Compound; Space group; Functional; Remark; Highest Γ-point phonon frequency [1/cm]
Al3Cu2Rh; P4/mmm, No. 123; PBEsol; without LO-TO splitting; 352